With r2SCAN on HSE06 geometries, we obtain for La on Hf's site next to interstitial H in monoclinic HfO2 [P21/c] (charge +1, spin 1/2, about C1 symmetry, nucleus: Hf with 7 O at 2.02 to 2.47 Å, 2.05 Å from the atom with the most spin) a net unpaired spin inside the atomic Voronoi polyhedron of -0.012 electrons.
Calculations on S at a substitutional site paired with a C interstitial in diamond cubic elemental silicon (charge +1, spin 1/2, about Cs symmetry, nucleus: Si with 4 Si at 2.34 to 2.36 Å, 3.37 Å from the atom with the most spin, mean of 2 alike) with HSE yield a net unpaired spin inside the atomic Voronoi polyhedron of 0.037 electrons, a PAW-sphere s spin population of the atom of 0.003 electrons, a Np↑ − Np↓ in the atom's PAW sphere of 0.016 electrons and a d contribution to the site's PAW-sphere spin magnetisation of 0.001 electrons.
Calculations on N replacing C paired with a F interstitial in 4H-carborundum (4H polytype, charge +1, spin 1/2, on the quasi-cubic site of C, about Cs symmetry, nucleus: Si with 4 C at 1.87 to 1.88 Å, 3.94 Å from the atom with the most spin, mean of 2 alike) with DD-PBE0 on HSE06 geometries (remark: this charge is never the stable one) yield a net unpaired spin inside the atomic Voronoi polyhedron of 0.007 electrons.
With r2SCAN on HSE06 geometries, we obtain for C on N's site next to C on Si's site in β-Si3N4 [P63/m] (charge 0, spin 1/2, on the N site with 3 Si at a mean 1.73 Å, about Cs symmetry, nucleus: Si with 3 N at 1.73 to 1.75 Å and 1 C at 1.86 Å, 1.86 Å from the atom with the most spin) a net unpaired spin inside the atomic Voronoi polyhedron of 0.013 electrons.
Calculations on Cr replacing Si in alpha-quartz silicon(IV) oxide (charge -2, spin 2, about C2 symmetry, nucleus: Si with 4 O at 1.56 to 1.65 Å, 3.11 Å from the atom with the most spin, mean of 2 alike) with r2SCAN on HSE06 geometries yield a net unpaired spin inside the atomic Voronoi polyhedron of 0.006 electrons.
Calculations on a H interstitial paired with a native O interstitial in monoclinic zirconium oxide [P2_1/c] (charge 0, spin 1/2, about C1 symmetry, nucleus: Zr with 8 O at 2.10 to 2.40 Å, 2.21 Å from the atom with the most spin) with DD-PBE0 on HSE06 geometries (remark: this charge is never the stable one) yield a net unpaired spin inside the atomic Voronoi polyhedron of -0.009 electrons.
Calculations on Cu replacing Si in zinc blende Si0.5Ge0.5 (an ordered alloy, charge 0, spin 1/2, about Cs symmetry, nucleus: Si with 4 Ge at 2.40 Å, 6.07 Å from the atom with the most spin) with HSE (remark: not the lowest state that a search found; not HSE06's ground state; probably depends on the cell's size; a mean over unlike nuclei or directions; sensitive to the k-mesh) yield a net unpaired spin inside the atomic Voronoi polyhedron of 0.015 electrons, a PAW-sphere s spin population of the atom of 0.001 electrons, a Np↑ − Np↓ in the atom's PAW sphere of 0.006 electrons and a d contribution to the site's PAW-sphere spin magnetisation of 0.001 electrons.